## reduced-density amorphous InGaZnO4 (ρ = 4.75 g cm⁻³), O atom (bonded to 2 In and 2 Zn at 1.99 to 2.18 Å), undefected host, quenched structure no. 7
DFT-r2SCAN results
remark: such values missed their lab check; a learned potential made the glass
oxygen-17 quadrupolar coupling C_Q: 2.64 MHz
quadrupolar asymmetry parameter η_Q: 0.71

## Ru(cyclo[C(CHCH3)CHCHCHCHCH])/Ru(0001)
RPBE//rev-vdW-DF2 results
remark: the same calculation in rev-vdW-DF2 missed its lab check
formation energy w.r.t. Ru(s) + CH4(g) + H2(g): 9.78 eV

## clean RuAl(110), surface Ru atom (bonded to 6 Al and 4 Ru, and to N of the adsorbate; 0.2 Å above the adsorbate-free surface's top heavy atom; one of 2 alike) beside intact adsorbed SiMe2(NMe2)2, surface coverage 1.00 nm⁻²
PBEsol ΔSCF on r2SCAN+rVV10 geometries results
remark: its lab check passed, but had no case like this; its calibration, in a metal, may not carry over
binding energy of the Ru 3d5/2 photoemission line (zero at the Fermi level, calibrated using one measured line): 278.84 eV

## unsupported AlN(110) film (NaCl structure, Fm-3m, 9 cation layers), unpassivated
HSE06 on r2SCAN+rVV10 geometries results
remark: this method missed its lab check; the k-mesh can miss a band edge
ionisation energy from the bulk band edge (mean of both faces): 5.80 eV

## a-In2O3, O atom (bonded to 3 In; 3.04 Å from the defect) at an O vacancy (charge +2; the missing O was bonded to 4 In; nearest metals In at 2.1 Å, In at 2.2 Å, In at 2.9 Å, In at 3.0 Å and In at 3.9 Å)
DFT-r2SCAN results
remark: such values missed their lab check; a learned potential made the glass
oxygen-17 quadrupolar coupling C_Q: 5.36 MHz
quadrupolar asymmetry parameter η_Q: 0.55

## single tungsten atom substituted into the titanium lattice 2.2 Å beneath the (0001) face
r2SCAN+rVV10 on rescaled rev-vdW-DF2 geometries results
remark: the same calculation in rev-vdW-DF2 missed its lab check on pure metals; magnetic, but relaxed without spin
formation energy of substitutional W on the Ti site (referenced to the elemental solids): 0.67 eV

## initially bare TiN(100), after adsorbing 11.2 H per nm², 0.71 nm² cell
r2SCAN+rVV10 results
remark: a rebuilt layer, which a real surface needn't reach; from a provisional projection
mean pre-modification ICOHP of the unbroken back bonds to Ti for a lifted surface N atom that binds 3 added H: -3.38 eV
bond-averaged ICOHP after modification between a lifted surface N bound to 3 added H and the Ti neighbours to which it is still back-bonded: -2.53 eV

## adsorbed C2H2 on Rh(211)
detailed balance with unit sticking on rev-vdW-DF2 results
remark: this method missed its lab check on binding energies
log10 of the thermal desorption rate constant k_des in s⁻¹ at 200 °C: -16.0
log10 of the thermal desorption rate constant k_des in s⁻¹ at 300 °C: -10.2
log10 of the thermal desorption rate constant k_des in s⁻¹ at 400 °C: -6.2